Computed values

Q: What does TASK give for NaCaCoH₆ (110) (space group F-43m) (4.9-Å-thick slab)?
A: The IP is 4.5 eV.

Q: What does r2SCAN+rVV10 give for an ultrathin sheet of CaTlSCl (space group R3m) (1L nanosheet) (remark: doubtful)?
A: The IP is 7.3 eV.

Task: estimate the HISS result for the (110) surface of Si (space group P21/m) (9.7 Å film, hydrogen-capped).
Answer: IP 5.3 eV

Q: What does AM05 give for Li₃LaAs₂ (10-10) (space group P-3m1) (18.7-Å-thick slab)?
A: The IP is 3.7 eV.

Q: What does r2SCAN meta-GGA give for an ultrathin sheet of BiSb₃S₃Te₃ (remark: doubtful: this method may have relaxed the cell to another structure than the given one)?
A: The IP is 5.5 eV.

Task: estimate the r2SCAN meta-GGA result for BaMg₂P₂O₈ (10-11) (space group P-3) (8.0-Å-thick slab).
Answer: IP 6.5 eV

Q: What does DFT-LDA give for an ultrathin sheet of InGaSeTe (space group P6₃mc) (1L nanosheet) (remark: doubtful)?
A: The IP is 6.0 eV.

Task: estimate the r2SCAN+D3(BJ) result for an ultrathin sheet of AcFBrI (space group R3m) (1L nanosheet) (remark: doubtful).
Answer: IP 7.0 eV

Task: estimate the r2SCAN meta-GGA result for a (100) film of Sr2In2O5 (about 14 Å thick (on the ordered crystal's own axes), with Ca for the outermost Sr).
Answer: IP 4.7 eV

Task: estimate the GGA-PBEsol result for MgCdTe₂ (11-20) (space group R3m) (9.2-Å-thick slab).
Answer: IP 5.6 eV

Q: What does GGA-PBEsol give for an ultrathin sheet of WSSe?
A: The IP is 5.4 eV.

Q: What does MGGAC give for KInTe₂ (100) (space group I4/mcm) (12.8-Å-thick slab)?
A: The IP is 6.0 eV.

Q: What does GGA-PBEsol give for LaOH (110) (space group F-43m) (7.9-Å-thick slab)?
A: The IP is 4.3 eV.

Q: What does HSE06 hybrid DFT give for a V_Cl× center in a sheet of AsSeCl (periodic cell with 36 atoms) (remark: doubtful)?
A: The IP is 5.5 eV.

Task: estimate the HISS result for Sr₂AuN (110) (space group P2₁/m) (8.9-Å-thick slab).
Answer: IP 2.3 eV

Q: What does r2SCAN meta-GGA give for a (100) thin film of Ca₄GeS₅ (~9 Å thick, indexed on the ordered crystal's axes, outermost Ca replaced by Pb)?
A: The IP is 4.5 eV.

Task: estimate the DFT-LDA result for a sheet of Bi2Se2Te (space group R3m) (1 layer) (remark: doubtful).
Answer: IP 5.5 eV

Q: What does HSE06 hybrid DFT give for the (100) surface of SrLa2S2F4 (space group I4/mmm) (8.0 Å film)?
A: The IP is 5.6 eV.

Task: estimate the GGA-PBEsol result for Mg₃Se₂Te (010) (space group Cc) (13.0-Å-thick slab).
Answer: IP 6.1 eV

Q: What does r2SCAN meta-GGA give for MgCd₄Se₂Te₃ (11-20) (space group R3m) (8.9-Å-thick slab)?
A: The IP is 5.8 eV.

Task: estimate the r2SCAN+rVV10 result for K₃VO₄ (100) (space group I-42m) (8.3-Å-thick slab).
Answer: IP 5.3 eV

Task: estimate the r2SCAN+rVV10 result for the (010) surface of Si2GeSn (space group Fmm2) (14.5 Å film, hydrogen-capped).
Answer: IP 4.4 eV

Task: estimate the r2SCAN+D3(BJ)-ATM result for ZnAlPS (11-20) (space group R3m) (17.2-Å-thick slab).
Answer: IP 6.0 eV

Q: What does r2SCAN meta-GGA give for an ultrathin sheet of ScInSb₆Se₈Te₄ (remark: doubtful)?
A: The IP is 5.8 eV.

Task: estimate the GGA-PBEsol result for Cs₂K₂HgSb₂ (11-20) (space group R-3m) (15.2-Å-thick slab).
Answer: IP 2.9 eV

Task: estimate the r2SCAN meta-GGA result for MgS₂ (001) (space group Pa-3) (6.1-Å-thick slab).
Answer: IP 5.9 eV

Task: estimate the WC result for the (010) surface of InGa2As2Sb (space group Cm) (6.3 Å film).
Answer: IP 4.9 eV

Task: estimate the HSE06 hybrid DFT result for rocksalt GaN (110) (space group Fm-3m) (13.4-Å-thick slab).
Answer: IP 5.3 eV
In experiments on GaN (P63mc), the ionisation energy is 7.5 eV (p-type; sum of electron affinity and band gap).

Task: estimate the HSEsol result for the (001) surface of KHSe3 (space group P-1) (6.3 Å film).
Answer: IP 5.7 eV

Q: What does r2SCAN+rVV10 give for ZrPbO₄ (110) (space group I4₁md) (4.9-Å-thick slab)?
A: The IP is 8.0 eV.

Task: estimate the DFT-LDA result for a (100) thin film of TlHBr₂ (~7 Å thick, indexed on the ordered crystal's axes, outermost Br replaced by I).
Answer: IP 6.0 eV

Task: estimate the HISS result for LiBa₂CuP₂ (11-20) (space group P-6m2) (6.4-Å-thick slab).
Answer: IP 3.4 eV